First-principles data

Task: estimate the DFT-r2SCAN result for TiRh (Pmma).
Answer: near-Fermi-level density of states (DOS, window half-width ≈ 0.4 eV) 0.920 states/eV per atom, polycrystalline shear modulus in the Voigt-Reuss-Hill approximation 59.72 GPa, Young's modulus (Voigt–Reuss–Hill average) 163.2 GPa, ν$_{VRH}$ 0.366, longitudinal wave velocity of the polycrystalline aggregate 5.765 km s⁻¹ and isotropic aggregate V$_S$ 2.650 km s⁻¹

Task: estimate the DFT-PBEsol result for rhombohedral Pt$_4$CaO$_8$ (R$\bar{3}$m).
Answer: near-Fermi-level density of states (DOS, window half-width ≈ 0.4 eV) 0.669 states/eV per atom

Q: What does OFR2 give for tetragonal Fe$_2$Cu$_2$Sr$_3$O$_5$S$_2$ (I4/mmm)?
A: The near-Fermi-level density of states (DOS, window half-width ≈ 0.4 eV) is 0.332 states/eV per atom, the degree of spin polarisation around E$_F$ is -20.32 % and the maximum spin magnetic moment on a single atom is 3.486 μ_B.

Task: estimate the DFT-r2SCAN result for tetragonal Bi$_2$SnIn$_9$ (P4/mmm) (ε$_{biax}$ = -1% in the (001) plane).
Answer: near-Fermi-level density of states (DOS, window half-width ≈ 0.4 eV) 0.472 states/eV per atom

Q: What does DFT-HSE06 give for rhombohedral Pt$_7$Ta$_6$ (R$\bar{3}$m)?
A: The near-Fermi-level density of states (DOS, window half-width ≈ 0.4 eV) is 0.612 states/eV per atom.

Q: What does DFT-PBEsol give for trigonal In$_3$AsSb$_2$ (P$\bar{3}$m1) (P$\bar{3}$m1-ordered, unlike-pair fraction 17%)?
A: The near-Fermi-level density of states (DOS, window half-width ≈ 0.4 eV) is 0.526 states/eV per atom and the energy relative to the P$\bar{3}$m1 ordering with 33% unlike pairs is 0.406 meV per atom.

Task: estimate the DFT-PBEsol result for orthorhombic Ga$_5$BP$_4$Sb$_2$ (Pmm2).
Answer: near-Fermi-level density of states (DOS, window half-width ≈ 0.4 eV) 0.082 states/eV per atom

Q: What does DFT-r2SCAN give for tetragonal MnRuSr$_2$O$_6$ (P4/mcc) (remark: doubtful)?
A: The near-Fermi-level density of states (DOS, window half-width ≈ 0.4 eV) is 0.232 states/eV per atom and the degree of spin polarisation around E$_F$ is -29.82 %.

Task: estimate the SCAN result for trigonal Ti$_6$O (P$\bar{3}$1c).
Answer: near-Fermi-level density of states (DOS, window half-width ≈ 0.4 eV) 0.761 states/eV per atom

Q: What does DFT-r2SCAN give for BaFePtP2 (F222)?
A: The near-Fermi-level density of states (DOS, window half-width ≈ 0.4 eV) is 0.557 states/eV per atom and the maximum spin magnetic moment on a single atom is 2.407 μ_B.

Q: What does DFT-PBEsol give for cubic TaS$_2$ (Pa$\bar{3}$)?
A: The near-Fermi-level density of states (DOS, window half-width ≈ 0.4 eV) is 0.869 states/eV per atom.

Q: What does DFT-r2SCAN give for Sc8In2AlGa intermetallic (Imm2)?
A: The near-Fermi-level density of states (DOS, window half-width ≈ 0.4 eV) is 1.068 states/eV per atom.